Computed values

Formula, Functional, Result
"Si(110)/SiO2 interface (model A, ε = -0.1%) with Si hopping via O-Si⁴⁺-O around site 8 (θ(Si-O-Si) = 129°, 153°)", "r2SCAN (VASP, relaxed, arrangements: 8, force limit: 0.015)", formation energy relative to the atom in crystalline Si 3.75 eV
"boron impurity occupying silicon site 1 in plane 5, surrounded by 4 Si, at an amorphous Ti0.50Si0.50 contact on silicon (sample 26)", a tunnelling model on HSE06 with spin–orbit coupling, log10 of the contact resistivity in Ω cm² -9.20